Calculated properties

Calculations on the Ca$_{4}$FeO$_{5}$(100) surface [#87] (11.0 Å film) with PBEsol+DMFT yield a largest screened d-shell local moment in the paramagnetic phase of 3.866 Bohr magnetons and a highest instantaneous on-site magnetic moment of the d electrons of 3.885 Bohr magnetons.